Computed values

Within HSE06 + spin-orbit coupling, electron transport in monoclinic GeP [C2/m] is found to have a Seebeck coefficient S at T = 900 K and doping concentration 1e+18 cm⁻³ of -684 μV K⁻¹, a Seebeck coefficient S at T = 900 K and doping concentration 1e+19 cm⁻³ of -512 μV K⁻¹, a Seebeck coefficient S at T = 900 K and doping concentration 1e+20 cm⁻³ of -320 μV K⁻¹ and a Seebeck coefficient S at T = 900 K and doping concentration 1e+21 cm⁻³ of -154 μV K⁻¹. Electron transport in In2MgS2Se2 [R-3m] was studied in HSE06 + spin-orbit coupling, where its Seebeck coefficient S at T = 900 K and doping concentration 1e+18 cm⁻³ equals -416 μV K⁻¹, its Seebeck coefficient S at T = 900 K and doping concentration 1e+19 cm⁻³ equals -226 μV K⁻¹ and its Seebeck coefficient S at T = 900 K and doping concentration 1e+20 cm⁻³ equals -81 μV K⁻¹.